Computed values

When perovskite PbTiO3 ((111) film at +2% biaxial strain, space group Cm) is calculated with PBEsol (remark: not checked against measurements), the strain energy with respect to the stress-free structure is 106.7 meV per formula unit and the mean in-plane stress σ_∥ (tension positive) is 6.4 GPa.